Calculated properties

When LiBa2Zn in R3m is calculated with rev-vdW-DF2, the calculated energy gap is 0.00 eV.

When MgCdSn₂P₄ in I4̄ is calculated with HSE06+D3, the calculated energy gap is 1.92 eV.

When anti-K2NiF4-type Ca₄Bi₂O is calculated with DD-RSH-CAM with spin-orbit coupling, the calculated energy gap is 1.01 eV.

In experiments on PbO2 (β, P42/mnm), the optical gap is 1.7 eV. When PbO₂ (plumbic oxide) in Pnma is calculated with r2SCAN+rVV10, the calculated energy gap is 0.00 eV.

When BaCdGeTe₄ in Ama2 is calculated with HSE, the calculated energy gap is 1.22 eV.

We ran HSE on K3NaMo2O8 in C2/c and found that its calculated energy gap is 5.94 eV.

We ran r²SCAN on Gd7Ir2Se2 in Imm2 and found that its calculated energy gap is 0.00 eV.

We ran HSE on Mg₄CdSe₅ in Cmc2₁ and found that its calculated energy gap is 3.15 eV.

Measurements on Pb7Bi4Se13 (C2/m) find a band gap of 0.29 eV (monoclinic). We ran HSE on Pb₇Bi₄Se₁₃ in C2/m and found that its calculated energy gap is 0.95 eV.

We ran HSE on HgZn2Te3 in Imm2 and found that its calculated energy gap is 1.31 eV.

We ran evGW0 on TiSn₄O₁₀ in P1̄ and found that its calculated energy gap is 4.27 eV.

When MgCd₂Se₃ in Cmc2₁ is calculated with G0W0 with spin-orbit coupling, the calculated energy gap is 2.61 eV.

We ran r²SCAN on ScTi₃As₂ in I4mm and found that its calculated energy gap is 0.00 eV.

In experiments on ZnS0.5Te0.5 (alloy), the band gap is 2.36 eV. We ran DD-RSH-CAM with spin-orbit coupling on Zn₂TeS in I4̄2d and found that its calculated energy gap is 2.91 eV.

We ran r2SCAN+rVV10 on Sb₂P₃Te₉ in P2₁/c and found that its calculated energy gap is 0.82 eV.

When Dy2Sn2O7 in Fd-3m is calculated with r2SCAN0 (remark: 4f levels left out), the calculated energy gap is 5.93 eV.

When Al₆C₃N₂ in R3̄m is calculated with r²SCAN, the calculated energy gap is 1.98 eV.

When BaGeTeO₆ in P312 is calculated with HSE, the calculated energy gap is 5.14 eV.

When Ca₂Ge₃O₈ in C2/m is calculated with DD-RSH-CAM with spin-orbit coupling, the calculated energy gap is 6.86 eV.

When CsCl₃ in Pnma is calculated with HSE, the calculated energy gap is 4.24 eV.

We ran HSE06+D3 on Ag₂GeTeS₂ in Cmc2₁ and found that its calculated energy gap is 1.54 eV.

We ran HSE on OsSbTe in P2₁/c and found that its calculated energy gap is 1.45 eV.

We ran HSEsol on CdZn₂Te₃ in Imm2 and found that its calculated energy gap is 1.90 eV.

When Ga₄Se₃S₂ in C2/m is calculated with r2SCAN+rVV10, the calculated energy gap is 0.00 eV.